First-principles data

Crystal; Space group; Theory; Remark; Formation energy [eV per atom]
Mg3ZnSi4As8; P1; LDA; doubtful: it includes the strain energy of another functional's geometry; -0.25